First-principles data

Experimentally, Tl2SiS3 (P-1) has a band gap of 2.6 eV. When triclinic Tl₂SiS₃ in P1̄, #2 is calculated with HSE, the calculated direct band gap is 2.94 eV.